First-principles data

## bare (0001) surface of α-Al2O3, reaction Al* + 3 HCl(g) + 2 CH3CN(g) → Al vacancy holding 3 H + AlCl3(CH3CN)2(g) at a top Al atom (originally bonded to 3 O), 1.37 nm² slab cell
rev-vdW-DF2//r2SCAN+rVV10 results
remark: not checked against measurements
overall reaction energy per atom removed: -2.77 eV

## monoclinic ZrO2 (P21/c), Sc on Zr's site next to a vacancy of O, charge 0, spin 1/2, on the O site with 3 Zr at a mean 2.09 Å, about C1 symmetry, nucleus: Zr with 6 O at 2.04 to 2.26 Å, with the most spin
PBEsol on HSE06 geometries results
spin-up minus spin-down electron count in the atom's Voronoi cell: 0.294 electrons

## gas-phase abstraction Ti(N(CH3)2)2Cl2 + NH2 → Ti(CH3NCH2)(N(CH3)2)Cl2 + NH3
transition-state theory with Eckart tunneling on ωB97M-V//ωB97X-D3(BJ) results
remark: not checked against measurements
base-10 logarithm of the limiting high-pressure rate constant k∞ in cm³ molecule⁻¹ s⁻¹ at 100 °C: -15.4
base-10 logarithm of the limiting high-pressure rate constant k∞ in cm³ molecule⁻¹ s⁻¹ at 200 °C: -15.2
base-10 logarithm of the limiting high-pressure rate constant k∞ in cm³ molecule⁻¹ s⁻¹ at 300 °C: -15.0
base-10 logarithm of the limiting high-pressure rate constant k∞ in cm³ molecule⁻¹ s⁻¹ at 400 °C: -14.9

## α-cristobalite SiO2(101) surface with 4.9 single silanol groups per nm², N atom (in C7H12NOZr; bonded to 2 C and Zr) of the adsorbed product of the step O-Zr(C5H5)(NMe2)2* + H2O → O-Zr(C5H5)(NMe2)(OH)* + HNMe2 (earlier: ZrCp(NMe2)3 binds at O-H and loses NMe2 as HNMe2), adsorbed at an areal density of 0.61/nm²
HSE06 ΔSCF on r2SCAN+rVV10 geometries results
remark: not checked against measurements; the product may have lower forms
ΔBE N 1s vs. isolated ZrCp(NMe2)3 molecule (N bonded to 2 C and Zr, 3-atom average): 0.66 eV